Calculated properties

formula & space group & case & theory & density of states within about 0.2 eV of the Fermi level [states/eV per atom] & mean Fermi velocity [10⁵ m/s] & energy relative to the unstrained cell [meV/atom] & mean in-plane stress, positive in tension [GPa] \\
\hline
MoTiC & P3m1 & +2.4% (101̄0) biaxial strain, out-of-plane dimension fixed & GGA-PBE & 0.630 & 1.827 & 19.91 & 10.71 \\